Simulation summary

elementary step CHCHCCH* + O* → CHCCHC* + OH* on Ru(10-11); rev-vdW-DF2; breaking C-H bond distance at the TS 1.39 Å; hydrogen-oxygen distance in the activated complex (bond being formed) 1.32 Å; magnitude of the TS imaginary frequency with the slab atoms held fixed 1616 cm⁻¹; net adsorbate charge at the transition state from Bader analysis -1.54 e; ZPE(TS) − ZPE(reactant state) -0.14 eV